First-principles data

## trigonal CoF₆LiRu in #163
r²SCAN+U results
electrons per atom (filled shells, Co 3d): 7.1
band centre from the valence band top (filled shells, Co 3d): -3.49 eV
electrons per atom (filled shells, Ru 4d): 6.0
band centre from the valence band top (filled shells, Ru 4d): -2.19 eV
electrons per atom (filled shells, F 2p): 5.7
band centre from the valence band top (filled shells, F 2p): -5.48 eV